At the PBEsol+DMFT level, Fe4MnSc in F-43m, No. 216 shows a largest lasting moment of a d shell in the paramagnet of 3.715 μB and a largest instantaneous moment of a d shell of 3.839 μB. At the r2SCAN level, Pt3Nb2 in C2/m, No. 12 shows a lattice constant a of 4.891 Å, a lattice constant b of 14.29 Å and a lattice constant c of 2.801 Å. At the r2SCAN level, W2Co2Cu3Ni in Fmmm shows a density of states within about 0.4 eV of the Fermi level of 1.125 states/eV per atom, a shear modulus (Hill average) of 40.46 GPa, a Young's modulus (Hill average) of 114.9 GPa, a Poisson's ratio (Hill average) of 0.420, a longitudinal speed of sound in a polycrystal of 4.823 km/s and a transverse speed of sound in a polycrystal of 1.794 km/s. According to MACE-MPA-0 (machine-learned potential), FeCaC in P4/nmm, No. 129 has a formation energy of -0.17 eV per atom. At the HSE12s level, the (100) surface of LaIrSn3 in I4mm (11.9 Å film) shows a calculated band gap of 0.00 eV. According to PBEsol, GaAl3P2Sb2 in Cm has a calculated widest gap near the Fermi level of 0.516 eV and a calculated gap between filled and empty levels of 0.516 eV. At the PBEsol level, Ni2PuSi2 in I4/mmm, No. 139 shows a lattice constant a of 3.874 Å and a lattice constant c of 9.686 Å. At the PBEsol level, a V_{Cr} (q = 0) center in Cr2CaB6 in Immm, No. 71 (supercell of 27 atoms) shows a density of states within about 0.4 eV of the Fermi level of 0.344 states/eV per atom. According to N12-SX, the (11-20) face of K3Cl2I in P-3m1, No. 164 (t_film = 9.2 Å) has a calculated smallest direct gap of 4.438 eV. At the PBEsol level, Al4PtRh3 in P4/mmm, No. 123 shows a density of states within about 0.4 eV of the Fermi level of 0.312 states/eV per atom. At the HSE06 level, In2Al5GaB2P10 in Cm (remark: doubtful: it includes the strain energy of another functional's geometry) shows an energy of mixing from InGa3BP5 and InAl3BP5 in the R3m structure of 0.190 meV/atom. According to r2SCAN+D3(BJ), a V_{Bi} (q = 0) center (4-fold site) in Bi4Mg5Sr in P-3m1, No. 164 (supercell of 40 atoms) has a calculated widest gap near the Fermi level of 0.602 eV and a calculated gap between filled and empty levels of 0.000 eV. At the HSE06 level, the (100) face of titanium monosulfide (TiS) in I41md, No. 109 (t_film = 11.2 Å) shows an electron affinity of 4.19 eV. According to r2SCAN, HfPtSe2Te2 in P-3m1 has a density of states within about 0.4 eV of the Fermi level of 0.165 states/eV per atom. At the HSEsol level, the (11-20) face of HfTe in P-6m2, No. 187 (t_film = 7.4 Å) (remark: doubtful: the gap is so narrow that the bands may be crossed or inverted) shows a calculated band gap of 0.11 eV. According to HSE06, the (001) face of orthorhombic calcium metagermanate perovskite (t_film = 5.3 Å) has a calculated smallest direct gap of 4.064 eV. At the PBEsol level, Zr4N in Cmce, No. 64 shows a density of states within about 0.2 eV of the Fermi level of 0.776 states/eV per atom, a shear modulus (Hill average) of 59.70 GPa, a Young's modulus (Hill average) of 153.5 GPa, a Poisson's ratio (Hill average) of 0.285, a longitudinal speed of sound in a polycrystal of 5.449 km/s and a transverse speed of sound in a polycrystal of 2.986 km/s. At the PBEsol level, Ir2Sc3Mg in P4/mmm, No. 123 shows a density of states within about 0.4 eV of the Fermi level of 0.587 states/eV per atom. At the r2SCAN level, the (110) surface of MgZr2Mo in P4/mmm (9.6 Å film) shows a mean distance to the nearest neighbour of 2.826 Å, a distance between the film's outermost nuclei of 7.378 Å and a shortest distance between two atoms of 2.690 Å. According to HSE12s, a V_{Zr} (q = 0) center in Ir3MoZr4 in I4/mmm, No. 139 (supercell of 32 atoms) has a density of states within about 0.4 eV of the Fermi level of 0.326 states/eV per atom. At the r2SCAN level, the (110) face of InRuSc2 in P4/mmm, No. 123 (t_film = 6.9 Å) shows a surface energy of 1.60 J/m². According to MACE-MPA-0 (machine-learned potential), a Sb_{Si} center (site 1 of 4) in ordered Sn0.2Si0.8C in P3m1, No. 156 (site fraction 1/16) has a substitution energy of 3.13 eV. At the PBEsol level, the (100) surface of Ru2CoAl3 in P4/nmm (6.2 Å film) shows a mean distance to the nearest neighbour of 2.502 Å, a distance between the film's outermost nuclei of 4.177 Å and a shortest distance between two atoms of 2.449 Å. According to rev-vdW-DF2, the (100) surface of LaIr2GaGe in P4/nmm (6.3 Å film) has a density of states within about 0.2 eV of the Fermi level of 0.568 states/eV per atom. According to HISS, the (010) surface of Cd3Zn2SeTe4 in Imm2 (6.6 Å film) has an electron affinity of 3.57 eV. At the PBEsol level, Ga2PdPtLa in Cmme, No. 67 shows a density of states within about 0.4 eV of the Fermi level of 0.587 states/eV per atom. According to WC, the (010) face of Ni2CaP4 in Fddd, No. 70 (t_film = 4.6 Å) (remark: doubtful) has a density of states within about 0.2 eV of the Fermi level of 0.451 states/eV per atom. According to PBEsol, Ni6FeHf2 in C2/m, No. 12 has a density of states within about 0.4 eV of the Fermi level of 0.960 states/eV per atom, a spin polarisation near the Fermi level of -25.35 % and a largest spin moment on one atom of 1.944 μB. According to r2SCAN, a Si_{O} center in tetragonal barium molybdate (site fraction 1/16) has a substitution energy of 7.17 eV. According to HSE06, the (110) face of FeFr3F6 in Fm-3m, No. 225 (t_film = 10.1 Å) has a calculated band gap of 4.92 eV. At the TASK level, an ultrathin sheet of PdLi2Br6 in P-31m, No. 162 (2L) shows a calculated band gap of 1.73 eV. According to HSE06, the (100) face of CdBaAsF in P4/nmm, No. 129 (t_film = 13.1 Å) has a calculated smallest direct gap of 1.667 eV.